DFT results

When HfTiNbN3 (space group P3m1) (-1.6% biaxial strain in the (0001) plane) is calculated with GGA-PBEsol, the calculated band gap is 0.00 eV.

When ordered RuGe0.75Si0.25 (space group R3) (-2.25% biaxial strain in the (0001) plane, other dimensions held) is calculated with rev-vdW-DF2 (remark: doubtful: the gap is so narrow that the bands may be crossed or inverted), the calculated band gap is 0.14 eV.

We ran GFN1-xTB (tight binding) on B6N5P (space group R3) and found that its calculated band gap is 6.18 eV.

We ran HSEsol on a sheet of CrPCl (+2% uniaxial strain in its plane, at right angles to a shortest lattice vector) and found that its calculated band gap is 1.65 eV.